Computed values

Within r2SCAN meta-GGA, a chemically disordered alloy of Ti3Al0.25Ga0.75 [P63/mmc] is found to have a volume of 16.3 Å³ per atom.
A random alloy of AlNb0.75Ta0.25O4 [C2/m] was studied in r2SCAN meta-GGA, where its volume equals 11.8 Å³ per atom.